bare Co(0001), surface Co atom (bonded to 9 Co, and to C of the adsorbate; 0.2 Å above the adsorbate-free surface's top heavy atom; one of 3 alike) beside intact adsorbed tricarbonyl(1,3-cyclohexadiene)ruthenium, coverage 1.19 per nm²
functional: RPBE ΔSCF on r2SCAN+rVV10 geometries
remark: its lab check passed, but had no case like this; about the mean of a spin-split line
Co 2p3/2 relative binding energy (substrate line set to zero): -0.08 eV